DFT results

| formula | system | method | remark | per-cell infrared absorption intensity for light polarized normal to the surface [km/mol] |
|---|---|---|---|---|
| hydrogen-terminated silicon (111) with one hydrogen atom on every surface atom | band of the Si-H stretch of SiH bonded to three Si (3 modes per cell) at the reacting site after the step Si-H* + MoO2Cl2 → Si-MoO2Cl* + HCl, 1.2 nm² surface cell | PBEsol | not checked against measurements; the product may have lower forms | 8.4 |